Calculated properties

Task: estimate the DFT-r2SCAN result for BaTiO₃ [P4mm, No. 99] (tetragonal perovskite, pulled along [111] with every other stress component zero) (remark: in r2SCAN the structure is unstable, or nearly so, even before it's strained; the structure may change to another form before the highest stress).
Answer: length of the most stretched Ti–O bond at 8.4% tensile strain 2.405 Å, length of the most stretched Ti–O bond at 8.8% tensile strain 2.430 Å, length of the most stretched Ti–O bond at 10% tensile strain 2.486 Å, length of the most stretched Ti–O bond at 11.2% tensile strain 2.541 Å, length of the most stretched Ti–O bond at 11.9% tensile strain 2.566 Å and length of the most stretched Ti–O bond at 12.5% tensile strain 2.599 Å